Calculations on AlB2-type WB2 (P6/mmm) with GGA-PBE yield a formation energy of -0.1 eV per atom.

With r²SCAN, we obtain for MgRh6As4 (P-6m2) a density of 9.02 g/cm³, an energy above competing phases of 139 meV/atom, a cohesive energy of 4.62 eV/atom and a states at Fermi level of 0.40 per eV per atom.